{"formula": "CH3CH2OH(ads) → CH3CHOH(ads) + H(ads) on Ru(0001) at a F precoverage of 11.8 nm⁻²", "case": "lateral cell area: 1.02 nm²", "xc": "harmonic transition-state theory on r2SCAN+rVV10//rev-vdW-DF2", "remark": "the same calculation in rev-vdW-DF2 missed its lab check on clean surfaces' barriers; any barrier to entering the layer is left out", "log10 of the reaction probability per collision from the gas (300 °C, if the layer doesn't block it)": -4.2}
{"formula": "WS2", "case": "recoiling S atom, 2H polytype, bonded to 3 W, 168-atom cell at 0 K, at r2SCAN+rVV10's lattice, kicked about 3° off [11-20], 47° from pointing at a bonded neighbour, on a line that passes 0.2 Å from the S atom 3.2 Å ahead, one trajectory after a recoil of 24.8 eV", "xc": "r2SCAN molecular dynamics", "potential energy over the perfect crystal's (at 444.04 fs) [eV]": 13.47, "potential energy over the perfect crystal's (at 664.99 fs) [eV]": 12.55}
{"formula": "alpha-quartz SiO2", "sg": "P3221", "case": "S on O's site next to interstitial H, charge 0, spin 1/2, about C1 symmetry, nucleus: S with 2 Si at 2.08 to 2.09 Å and 1 H at 2.21 Å, part of the defect, 2.21 Å from the atom with the most spin", "xc": "DD-PBE0 on HSE06 geometries", "remark": "this charge is never the stable one; the sign means little, as η is near 1", "quadrupole coupling eQVzz/h of ³³S [MHz]": -17.2}
{"formula": "oxygen interstitial defect in amorphous In-Ga-Zn oxide of metal composition In:Ga:Zn = 4:1:1", "case": "at a site where it rests at charge 0 as a peroxide ion, with O bonded to Zn at 2.08 Å, In at 2.16 Å, and O bonded to In at 2.18 Å, In at 2.31 Å, Zn at 2.36 Å, Fermi level at the conduction band minimum, against ½O2", "xc": "HSE06 (relaxed in HSE06)", "remark": "a learned potential made the glass; not checked against measurements, and a related check on crystals missed; one site in one model", "formation energy (charge -2) [eV]": -0.55}
{"formula": "amorphous indium gallium oxide with an atomic In:Ga ratio of 3:1", "case": "O atom (bonded to 4 In at 2.07 to 2.36 Å), quenched, defect-free, sample ID 5", "xc": "LAK on r2SCAN geometries", "remark": "such values missed their lab check; a learned potential made the glass", "quadrupole coupling C_Q of ¹⁷O [MHz]": 2.13}
{"formula": "interstitial H in amorphous Ga-Zn oxide (Ga:Zn = 1:2)", "case": "156-atom sample no. 3", "xc": "r2SCAN + transition-state theory", "remark": "a learned potential made the glass; the activation energy is too high, to judge by measurements", "log10 of the defect's diffusivity in cm²/s (charge +1, at 100 °C)": -17.2}
{"formula": "amorphous-phase HfAl2O5", "case": "reaction Hf-O + NH3 → Hf-NH2 + H-O of one molecule with one Hf-O bond, at one 1.95 Å bond selected for a low transition-state energy, attacked Hf coordinated by 6 O, leaving O by 1 Al and 1 Hf, Hf–O–Al angle 161°", "xc": "rev-vdW-DF2 on r2SCAN+rVV10 geometries", "remark": "barely checked against measurements; a learned potential made the glass; other bonds change too; probably about 0.2 eV too low, to judge by coupled cluster on molecules; the search is unsure in glasses with a metal; the attacked bond doesn't fully break; includes a lasting rearrangement of the glass", "transition-state energy (relative to the free gas and the empty glass) [eV]": 0.97}
{"formula": "polar orthorhombic (Pca21) HfO2 with Mg on 6.25% of the cation sites and Nb on 12.5% of the cation sites", "case": "stress-free, one quasi-random Hf26Nb4Mg2O64 cell, uniform polarization reversal with oxygen crossing the cation planes, through Pbcm", "xc": "DFT-r2SCAN", "remark": "not checked against measurements", "switching barrier [meV per formula unit]": 171.2, "energy of the reversed state relative to the start, with the dopants left in place [meV per formula unit]": 4.6, "spontaneous polarization (half the charge switched along c) [μC/cm²]": 71.5}